compound; space group; theory; cell volume per atom [Å³ per atom]
Pd7Ag3; C2/m; r²SCAN; 16
Hf2RuAl3; P63/mmc; r²SCAN; 17
C32H26Mn2N4O10; No. 2; r2SCAN+rVV10; 9
CuTaTe2; No. 11; r²SCAN; 22